formula & symmetry & case & theory & remark & result \\
\hline
cobalt monoboride & I4$_1$/amd & biaxially strained by +1% in the (001) plane & MACE-MPA-0 (machine-learned potential) & - & energy difference ΔE with respect to the unstrained lattice 2.083 meV/atom; average in-plane normal stress (+ tensile, − compressive) 4.215 GPa \\
Al$_8$C$_2$S$_7$O & Cm & +1.5% biaxial (010) strain at constant perpendicular cell length & r2SCAN meta-GGA & - & energy difference ΔE with respect to the unstrained lattice 3.528 meV/atom; average in-plane normal stress (+ tensile, − compressive) 2.061 GPa \\
In$_4$Al$_3$Sb$_7$ & R3m & biaxially strained by +1.5% in the (0001) plane & GGA-PBEsol & - & energy difference ΔE with respect to the unstrained lattice 4.308 meV/atom; average in-plane normal stress (+ tensile, − compressive) 1.397 GPa \\
Si$_4$GeSn$_3$ & P3m1 & biaxially strained by +0.8% in the (0001) plane & PET-MAD-S 1.6 (machine-learned potential) & - & energy difference ΔE with respect to the unstrained lattice 1.375 meV/atom; average in-plane normal stress (+ tensile, − compressive) 1.044 GPa \\
LaCuAg3Si2 & Amm2 & +3% biaxial strain in the (001) plane & r2SCAN meta-GGA & doubtful & energy difference ΔE with respect to the unstrained lattice 10.99 meV/atom \\
Yb$_2$Eu$_2$Bi$_2$O & I4/mmm & +4.5% biaxial (001) strain at constant perpendicular cell length & MACE-MPA-0 (machine-learned potential) & - & energy difference ΔE with respect to the unstrained lattice 42.01 meV/atom; average in-plane normal stress (+ tensile, − compressive) 4.592 GPa \\
In$_3$Ga$_3$PAs$_5$ & R3 & uniaxially strained by -0.5% along [0001] & GGA-PBEsol & - & energy difference ΔE with respect to the unstrained lattice 0.254 meV/atom; axial stress under uniaxial loading (tensile positive) -0.603 GPa \\
Ta$_3$Sn & Pm$\bar{3}$n & biaxially strained by +2% in the (110) plane & CHGNet 0.3.0 (machine-learned potential) & - & energy difference ΔE with respect to the unstrained lattice 6.947 meV/atom; average in-plane normal stress (+ tensile, − compressive) 3.077 GPa \\